We ran LAK on r²SCAN geometries on an O atom (bonded to 1 In, 2 Ga and 1 Zn; 2.86 Å from the defect) at an O vacancy holding one H (charge +1; as H on metal; the missing O was bonded to 3 In; nearest metals In at 2.1 Å, In at 2.1 Å, In at 2.2 Å, Zn at 2.9 Å and Ga at 3.4 Å) in melt-quenched amorphous InGaZnO$_4$ (quench rate 3 K/ps) (remark: such values missed their lab check; a learned potential made the glass; the sign means little, as η is near 1) and found that its quadrupole coupling C_Q of ¹⁷O is 2.94 MHz. We ran r²SCAN+rVV10 on a 5-atom Cu cluster on bare AlN(10-10) (unreacted with the surface) (remark: this method missed its lab check) and found that its energy of the heaped or upright form less the flat-lying form is 0.31 eV. When Pca2₁ HfO$_2$ with 6.25% Ti on the cation sites (no applied stress, one SQS realization with cell contents Hf$_{30}$Ti$_2$O$_{64}$) is calculated with r2SCAN meta-GGA (remark: not checked against measurements), the Hill bulk modulus is 195 GPa and the Hill shear modulus is 112 GPa. When tricarbonyl(1,3-cyclohexadiene)ruthenium adsorbed on bare Cu(111) (0.88 nm² cell) is calculated with r²SCAN+rVV10 (remark: a lower, reacted state exists), the shortest distance from the molecule's C to the surface's Cu is 1.94 Å, the shortest distance from the molecule's Ru to the surface's Cu is 2.71 Å, the elongation of the molecule's most stretched Ru-C bond on adsorption is 13 % and the net Bader charge of the adsorbed molecule is -0.35 e. When the reaction SiH2(NEt2)2 → C8H21N2Si* + H* (by C-H scission; SiH2(NEt2)2 = bis(diethylamino)silane) on clean ruthenium (0001) surface (1.57 nm² slab cell, gas phase at 10 Pa) is calculated with transition-state theory on r²SCAN+rVV10 (remark: this method missed its lab check on sticking probabilities; a lower path may exist; other bonds change too; with estimated vibrations), the log10 of the net rate per site in s⁻¹, ignoring competing reactions (150 °C) is 4.3, the log10 of the net rate per site in s⁻¹, ignoring competing reactions (250 °C) is 4.2, the log10 of the net rate per site in s⁻¹, ignoring competing reactions (350 °C) is 4.2 and the log10 of the net rate per site in s⁻¹, ignoring competing reactions (450 °C) is 4.2. When a free pair of neutral rubidium and lead atoms (lowest-lying state found, unrestricted orbitals) is calculated with scalar-relativistic ωB97M-V (remark: unlike r2SCAN's), the net number of unpaired spins (0.6 Å apart) is 3 and the net number of unpaired spins (2.4 Å apart) is 1. We ran rev-vdW-DF2 on an adatom of Cu on free-standing monolayer 2H-MoTe2 (remark: the same atoms are lower as another defect; such values missed their lab check) and found that its transition level above valence band (+1/0) is 0.61 eV, its transition level below conduction band (+1/0) is 0.50 eV and its transition level relative to the vacuum level (+1/0) is -4.47 eV. We ran transition-state theory on optB88-vdW//r²SCAN+rVV10 on the reaction BuCCH → C6H10(HO)* (in which the surface's Si-O bond parts, with what it took from the surface in brackets; BuCCH = 1-hexyne) on amorphous SiO$_2$ with 4.1 OH/nm² (1.45 nm² slab cell, gas phase at 10 Pa) (remark: r2SCAN+rVV10 missed its lab check on sticking probabilities; one patch of a glass that a learned potential made; the slab has a lower form; with estimated vibrations) and found that its log10 of the rate constant of the reaction from the adsorbed state in s⁻¹ (250 °C) is -10.1. We ran HSE06 on r²SCAN geometries on an O atom (bonded to 3 In at 2.06 to 2.11 Å) in a-InGaZnO (In:Ga:Zn = 4:1:1) (non-defective cell, melt-quench realization 1) (remark: such values missed their lab check; a learned potential made the glass) and found that its quadrupole coupling C_Q of ¹⁷O is 5.07 MHz. We ran r²SCAN+rVV10 on NH3 adsorbed on fluorinated bixbyite Y2O3(111), with 3.1 bridging F per nm² (coverage 0.52 per nm², intact) and found that its net Bader charge on the adsorbate is 0.03 e and its vacuum level shift on adsorption is -0.24 eV. We ran rev-vdW-DF2 on the loss of one H atom from adsorbed (CH$_3$)$_3$CN to the Mo(110) surface, leaving CH$_3$C(CH$_2$)(CH$_3$)N* and H* (remark: this method missed its lab check) and found that its activation barrier from the adsorbed reactant is 0.86 eV. When Zr$_3$As$_2$ (Pnma, no. 62) (structure optimized with r2SCAN, axes chosen so that a > c > b) is calculated with LAK, the product ρλ of resistivity and mean free path (constant mean free path, along a) is 31.8 ×10⁻¹⁶ Ω m², the product ρλ of resistivity and mean free path (constant mean free path, along b) is 38.6 ×10⁻¹⁶ Ω m², the product ρλ of resistivity and mean free path (constant mean free path, along c) is 26.5 ×10⁻¹⁶ Ω m² and the product ρλ of resistivity and mean free path (constant mean free path, from the conductivity's mean over directions) is 31.6 ×10⁻¹⁶ Ω m². When interstitial K in a-SiOₓ with stoichiometry parameter x = 1.5 (q = +1 e, Fermi level in mid-gap, arithmetic mean over the global-minimum sites of the cells) is calculated with r²SCAN+rVV10 on r²SCAN geometries (remark: not checked against measurements; the glass is a bond-switching model), the solution energy (against bulk K) is -1.81 eV and the solution energy (against a free K atom) is -2.73 eV. When splitting of Al(C$_2$H$_5$)$_3$* into Al(C$_2$H$_5$)$_2$* + C$_2$H$_5$* on the mixed aluminum/scandium-terminated Al$_3$Sc(111) surface is calculated with rev-vdW-DF2, the Al-C distance in the transition state (breaking bond) is 2.63 Å, the magnitude of the transition state's imaginary frequency (rigid slab) is 88 cm-1 and the zero-point correction to the forward barrier is 0.01 eV. When the etch step (*Si)3SiF + HF(g) + HF(g) → (*Si)2SiF2 + *SiH + HF(g) (HF breaking the Si-Si back bond, with a second HF as the proton's relay) on Si(111) with one H on each top Si atom (periodic surface cell, 1.15 nm² in area) is calculated with rev-vdW-DF2//r²SCAN+rVV10 (remark: r2SCAN+rVV10 missed its lab check on barriers), the activation barrier (from the adsorbed state) is 1.81 eV, the transition-state energy (relative to the separated reactants) is 1.16 eV and the reverse barrier (from the adsorbed products) is 1.89 eV. When CCC on Ru/Si-terminated RuSi(110) (CsCl prototype) is calculated with RPBE//rev-vdW-DF2 (remark: the same calculation in rev-vdW-DF2 missed its lab check), the formation energy (against CH4(g) and H2(g)) is 7.30 eV. When the gas-phase reaction AlH(CH3)I → Al(CH3)I + H is calculated with CCSD(T)//PBE0-D3(BJ) (remark: not checked against measurements), the reaction enthalpy at 298 K is 347.4 kJ/mol. When the formation of the Pt(CO)⁺/Br⁻ ion pair in electron collisions with free PtBr(CO) molecules is calculated with PBE0-D3(BJ)//ωB97X-D3(BJ) (remark: not checked against measurements), the thermochemical threshold energy at 0 K is 8.64 eV. When pseudomorphic Ru on Cu(100) (3 monolayers) is calculated with r²SCAN+rVV10, the work function is 5.11 eV, the shortest distance from the first layer to substrate Cu is 2.65 Å, the Bader charge per atom of the first layer is -0.03 e, the magnitude of the top layer's Hirshfeld spin moment per atom is 0.00 μB and the top layer's d-band centre relative to the Fermi level is -1.65 eV. We ran ωB97M-V//ωB97X-D3(BJ) on the gas-phase dissociative ionization e⁻ + AlH2(NHtBu) → AlH2 + NHtBu⁺ (rearranged) + 2 e⁻ (remark: not checked against measurements) and found that its thermochemical threshold energy at 0 K is 9.35 eV. When the reaction MoF6 → MoF6* (between the inhibitors) at a full inhibitor layer of ethanol (bound by EtOH → C2H5O* + ½ H2; 6.7 per nm²) on bare TiN(100) surface (1.78 nm² slab cell, gas phase at 10 Pa) is calculated with transition-state theory on r²SCAN+rVV10 (remark: not checked against measurements; each molecule is taken to wait as the bound ion; from a constrained structure, not a true saddle; the top may be a constrained point on the way into the layer; with estimated vibrations), the log10 of the reverse rate constant in s⁻¹ (400 °C) is -0.1. When a CHCHNH surface species on NiSi(010) with Ni and Si in the outermost layer (axis lengths b < a < c) is calculated with rev-vdW-DF2, the net Bader charge on the adsorbate is -1.31 e, the work function change on adsorption (one adsorbate per 1.16 nm²) is -0.65 eV and the highest harmonic wavenumber of the adsorbate is 3438 cm-1. When wurtzite GaN alloyed with Zn and Zr at 8.33% and 8.33% of the cation sites, respectively (no applied stress, one SQS realization with cell contents Ga$_{40}$Zn$_4$Zr$_4$N$_{48}$) is calculated with DFT (PBEsol) (remark: not checked against measurements), the static permittivity perpendicular to c (at fixed strain) is 11.05 and the static permittivity along c (at fixed strain) is 13.79. When the reaction [C8H17S]* + MoCl5 → Cl* + [C8H17S]MoCl4 at a full inhibitor layer of 1-octanethiol (bound by OctSH + OH* → C8H17S* + H2O; 4.5 per nm²) on amorphous Al$_2$O$_3$ with 7.2 OH/nm² (1.11 nm² of surface per supercell) is calculated with rev-vdW-DF2//r²SCAN+rVV10 (remark: not checked against measurements; one patch of a glass that a learned potential made; the separated products may be too high; the slab has a lower form), the reaction energy (from the separated reactants to the separated products) is -0.18 eV. We ran r²SCAN-D4//ωB97X-D3(BJ) on the gas-phase dissociative electron attachment e⁻ + Pt(MeCp)Me → Pt(MeCp)⁻ (rearranged) + CH3 (remark: not checked against measurements; a ground state's spin is unsure) and found that its thermochemical threshold energy at 0 K is 1.31 eV. When the aqueous cleavage of the Si-O bond of SiF3-OSi(OH)3 (a cluster model of SiO2) by water (3 further explicit waters, in pure water, associative path) is calculated with LC-ωPBE-D3(BJ)/SMD//B3LYP-D4 (remark: this method missed its lab check), the Gibbs energy barrier at 25 °C (largest rise from the reactants or any minimum reached first) is 29.9 kJ/mol and the log10 of the Eyring rate per bond in s⁻¹ (25 °C, in pure water) is 7.6. We ran harmonic transition-state theory on rev-vdW-DF2 on the bond-breaking step HCOOH* → HCOO* + H* on fluorine-precovered iridium (111), 11.6 F nm⁻² (slab area 1.03 × 10⁻¹⁴ cm² per cell) (remark: this method missed its lab check on clean surfaces' barriers; the barrier may be too high, as the path starts above the reactants' lowest state) and found that its log10 of the forward rate constant in s⁻¹ (200 °C) is 3.9, its log10 of the forward rate constant in s⁻¹ (300 °C) is 5.4, its log10 of the forward rate constant in s⁻¹ (400 °C) is 6.5 and its log10 of the backward rate constant in s⁻¹ (300 °C, per site at unit coverages) is 4.5. We ran DFT-LDA on a parallel bilayer of InSe sliding from AbbA BccB to AbbA CaaC stacking (sites lettered from the bottom, anions in capitals) (remark: not checked against measurements) and found that its lattice constant (fixed at the lone layer's) is 3.951 Å, its change in the electrostatic potential step (vacuum above minus below) is 28.2 mV, its switchable 2D polarization (half the magnitude of the change in the vertical dipole per area) is 0.125 pC/m, its sliding barrier is 21.16 meV per unit cell, its sliding barrier per area is 1.565 meV/Å² and its peak interlayer shear stress is 353 MPa. When the reaction imidazole → N2C3H3* + H* (by N-H scission) on amorphous HfO$_2$ with 6.7 OH/nm² (1.19 nm² of surface per supercell) is calculated with r²SCAN+rVV10 (remark: one patch of a glass that a learned potential made), the H-O distance at the transition state (a bond that the reaction forms) is 1.20 Å, the N-Hf distance at the transition state (a bond that the reaction forms) is 2.41 Å, the N-H distance at the transition state (a bond that the reaction breaks) is 1.32 Å and the lower bound on the transition state's imaginary frequency is 703 cm-1. We ran DD-RSH-CAM on Si-site Re in 3C-silicon carbide (F-43m, no. 216) and found that its emission width at 300 K (electron capture at charge +2) is 0.45 eV. When an O atom (bonded to 1 Ga and 3 Zn at 1.81 to 2.04 Å) in a-InGaZnO (In:Ga:Zn = 1:3:2) (non-defective cell, melt-quench realization 4) is calculated with r2SCAN meta-GGA (remark: such values missed their lab check; a learned potential made the glass; the sign means little, as η is near 1), the quadrupole coupling C_Q of ¹⁷O is 2.70 MHz and the field-gradient asymmetry η is 0.92. When a freestanding 1.21-nm-thick (110)-oriented thin film of NiAl (nickel monoaluminide) (Pm-3m, no. 221) (thickness: 6 atomic layers, adsorbate: H (ordered, top side only), coverage: 8.6 atoms/nm²) is calculated with r2SCAN meta-GGA, the relaxed interlayer spacing (layers 1 and 2 from the top) is 2.012 Å, the relaxed interlayer spacing (layers 2 and 3 from the top) is 2.045 Å and the relaxed interlayer spacing (layers 3 and 4 from the top) is 2.027 Å.